{"formula": "HfZrCo", "sg": "Ima2", "xc": "DFT-r2SCAN", "formation energy [eV/atom]": -0.18}
{"formula": "SrAgBiS3", "sg": "P21/m", "xc": "r2SCAN+rVV10", "electron DOS effective mass [m_e]": 0.87, "effective density of states in the conduction band at 300 K [cm^-3]": 2e+19, "gap to the next-higher conduction band [eV]": 0.45, "effective mass (holes) [m_e]": 1.4, "mh* (DOS) [m_e]": 3.5, "VB effective density of states at 300 K [cm^-3]": 1.7e+20}
{"formula": "Zn5Mg7Y", "sg": "Imm2", "xc": "DFT-r2SCAN", "lightness in the CIE L*a*b* color space": 90, "color coordinate a*": 0.00, "yellowness (b*)": 0.00, "C*": 0.00}
{"formula": "ordered Ba1.5Ca0.5Pt", "sg": "C2/m", "xc": "r2SCAN+rVV10", "formation energy [eV/atom]": -0.65}